Computed values

r2SCAN meta-GGA run on amorphous InGaZnO4, O atom (bonded to 2 Ga and 1 Zn; 1.68 Å from the defect) at interstitial H (charge -1; as a hydroxyl; nearest metals Zn at 2.6 Å, Ga at 2.7 Å, In at 2.7 Å, Zn at 2.8 Å and Ga at 2.8 Å) (remark: such values missed their lab check; a learned potential made the glass; metals trap two of the electrons, and in HSE06 such forms are almost never as stable as charge +1) finished: quadrupole coupling C_Q of ¹⁷O = 3.96 MHz, field-gradient asymmetry η = 0.69